Computed values

1. SiO2-covered Si(001) (model #3), Si atom (bonded to 1 H at 1.48 Å and 3 Si at 2.31 to 2.33 Å; bonded to the added H; 2.1 Å into the Si from the interface) at a Si vacancy with added 3 H (charge 0; spin moment 1 μB; 3.3 Å into the Si from the interface) in a stack: HSE06 (remark: one small model of the interface) ground-state IAO charge of Si -0.01 e
2. SiO2 on 4H-SiC(11-20), Si atom (bonded to 2 O at 1.63 to 1.77 Å and 2 C at 1.86 to 1.88 Å; 3.2 Å from the defect's centre; 0.7 Å into the 4H-SiC from the interface) at a Si vacancy (charge +1; spin moment 1 μB; 0.7 Å into the 4H-SiC from the interface) in a stack: HSE06 (remark: one small model of the interface; includes a wider rearrangement of the stack; atoms move off their sites) ground-state IAO charge of Si 1.41 e
3. amorphous SiO2 capped with amorphous HfO2, Si atom (bonded to 3 O at 1.67 to 1.71 Å; 2.2 Å from the defect's centre; 0.9 Å into the amorphous SiO2 from the interface) at an O vacancy with added 2 H (charge -2; 1.1 Å into the amorphous HfO2 from the interface) in a stack: HSE06 (remark: one small model of the interface) ground-state IAO charge of Si 1.08 e